## L10 CdPt
PBEsol results
remark: not checked against measurements
aa component of the squared intraband plasma frequency, (ħω_p,aa)²: 43.8 eV²
cc component of the squared intraband plasma frequency, (ħω_p,cc)²: 66.9 eV²